Compound & System & Method & Remark & Result \\
\hline
polar Pca2₁ phase of ZrO$_{2}$ with 6.25 cat.% Y and H on 3.12% of anion sites & fully relaxed, single Zr$_{30}$Y$_{2}$O$_{62}$H$_{2}$ SQS & r2SCAN+rVV10 & - & effective CN of Y 6.9; mean Y bond length 2.258 angstrom; effective CN of Zr 6.7; mean Zr bond length 2.144 angstrom; effective CN of O 3.4; mean O bond length 2.148 angstrom \\
t-HfO$_{2}$:Y (P42/nmc) with 12.5% Y on the cation sublattice and 3.12% charge-compensating V_O on the O sublattice & epitaxial constraint: polar phase (001), biaxial strain -2%, orientation of lowest energy for this phase, 1 SQS, Hf$_{28}$Y$_{4}$O$_{62}$ & r2SCAN+rVV10 & the tetragonal cell is distorted, and is tetragonal only on average & effective CN of Y 7.6; mean Y bond length 2.314 angstrom; effective CN of Hf 6.7; mean Hf bond length 2.126 angstrom; effective CN of O 3.5; mean O bond length 2.144 angstrom \\
polar orthorhombic (Pca21) HfO2 with Y on 6.25% of the cation sites and compensating vacancies on 1.56% of the O sites & clamped to the polar phase's (111) plane at -2% biaxial strain, in its own lowest orientation, one quasi-random Hf30Y2O63 cell & r2SCAN+rVV10 & - & effective CN of Y 6.4; mean Y bond length 2.238 angstrom; effective CN of Hf 6.7; mean Hf bond length 2.116 angstrom; effective CN of O 3.4; mean O bond length 2.119 angstrom \\